{"formula": "zircon-type hafnium(IV) silicate", "case": "P_Si–Hᵢ, charge 0, atom: P with 1 H at 1.39 Å and 4 O at 1.61 to 1.67 Å, part of the defect", "xc": "PBEsol ΔSCF on r2SCAN geometries", "remark": "such values missed their lab check, which had only other elements", "P 2p core-level binding energy shift relative to substitutional P on the Si site in charge state +1 [eV]": -1.40}
{"formula": "cubic indium monophosphide", "sg": "F4̄3m", "case": "Be_In, charge -1, atom: P with 1 Be at 2.24 Å and 3 In at 2.56 Å, 2.2 Å from the defect", "xc": "r2SCAN ΔSCF", "remark": "such values missed their lab check, which had only other elements; one k-point can split like atoms by about 0.3 eV", "ΔBE(P 2p) vs. defect-free bulk [eV]": -0.36, "initial-state term of ΔEB(P 2p) (defective minus perfect crystal) [eV]": -0.40, "final-state relaxation contribution to the P 2p BE shift from the perfect-lattice value [eV]": 0.04}
{"formula": "zinc blende gallium monophosphide", "sg": "F4̄3m", "case": "S_P–Zn_Ga, charge 0, atom: P with 1 Zn at 2.33 Å and 3 Ga at 2.33 to 2.35 Å, 2.3 Å from the defect", "xc": "PBEsol ΔSCF on r2SCAN geometries", "remark": "such values missed their lab check, which had only other elements; one k-point can split like atoms by about 0.3 eV", "ΔBE(P 2p) vs. defect-free bulk [eV]": -0.27}